{"compound": "Zr3Fe2Si3 (zirconium iron silicide)", "space_group": "Cmcm", "system": "Ge dopant on a Si site (next to 2 Fe and 7 Zr), on 1 of 18 sublattice sites", "method": "vdW-DF2", "N(E) within ~0.4 eV of EF [states/eV per atom]": 0.848}
{"compound": "MnPd6Ni", "space_group": "P4/mmm", "method": "PBEsol", "N(E) within ~0.4 eV of EF [states/eV per atom]": 1.330, "spin polarisation of the electronic states near the Fermi level [%]": -18.18, "largest on-site spin moment [μB]": 3.900}
{"compound": "CaPdAuAg intermetallic", "space_group": "I-4m2", "method": "PBEsol", "N(E) within ~0.4 eV of EF [states/eV per atom]": 0.270}
{"compound": "Hf3Zr2TiGe3", "space_group": "Amm2", "method": "r2SCAN", "volume per atom [Å³ per atom]": 19.1}